DFT results

Ta2CrS6 in C2/m, neutral vacancy on the tantalum sublattice, 36-atom simulation cell by HSE -> total spin moment per cell 11 Bohr magnetons, maximum atom-resolved spin moment 2.874 Bohr magnetons
ScHfAg(001) surface in Pnma, 6.0 Å thick layer by HSE -> electron work function 3.61 eV
HfMoAs in P31m, tin-on-arsenic substitution (9-fold site), 1 out of 9 by r²SCAN -> lattice parameter a 7.147 Å, lattice constant c 3.476 Å, average of the 9 shortest interatomic distances from the doping site 2.839 Å, change in average atomic volume 1.739 %
YCu4P2(001) surface in P42/mnm, 5.6 Å thick layer by HSE (remark: doubtful: it includes the strain energy of another functional's geometry) -> specific surface energy 1.29 J/m²
Ca5Zn2Sb in Fmmm, neutral vacancy on the antimony sublattice, 32-atom simulation cell, with respect to the elemental phases by r2SCAN+SOC (remark: doubtful: it includes the strain energy of another functional's geometry) -> defect formation energy 3.29 eV
AcCd2BiO6 in R3, chlorine-on-oxygen substitution (site 1 of 2), 1 out of 18 by HSE -> calculated max. energy gap near E_F 1.692 eV, calculated HOMO-LUMO gap 0.500 eV, total spin moment per cell 1 Bohr magnetons, maximum atom-resolved spin moment 0.216 Bohr magnetons
MgSiO3 post-perovskite in Cmcm, selenium-on-magnesium substitution, dopant: Se, 25% by HISS -> calculated max. energy gap near E_F 5.759 eV, calculated HOMO-LUMO gap 5.759 eV [experiment: undoped MgSiO3 (enstatite, Pbca): band gap = 8.8 eV (300 K, normal-incidence specular reflectance)]
K2IrCl2Br4 in C2/m by SevenNet-0 (machine-learned potential) -> atomic volume 31.7 A^3/atom